At the LAK on r²SCAN geometries level, an O atom (bonded to 1 In and 3 Zn; 3.01 Å from the defect) at an O vacancy holding one H (charge -1; as H on metal; the missing O was bonded to 1 In, 1 Ga and 1 Zn; nearest metals Zn at 1.5 Å, Ga at 1.9 Å, In at 2.2 Å, Zn at 2.7 Å and In at 3.1 Å) in InGaZnO₄ (amorphous, low density, 5.24 g/cm³) (remark: such values missed their lab check; a learned potential made the glass; metals trap two of the electrons, and in HSE06 such forms are almost never as stable as charge +1) shows a quadrupole coupling C_Q of ¹⁷O of 1.69 MHz.